DFT results

O interstitial defect in amorphous InGaZnO₄, at a site where it rests at charge 0 as a peroxide ion, with O bonded to Ga at 1.91 Å, In at 2.63 Å, and O bonded to In at 2.17 Å, In at 2.24 Å, Fermi level at the conduction band minimum, against ½O2; DFT (r2SCAN) (remark: a learned potential made the glass; not checked against measurements, and a related check on crystals missed; one site in one model); formation energy (charge 0): 0.45 eV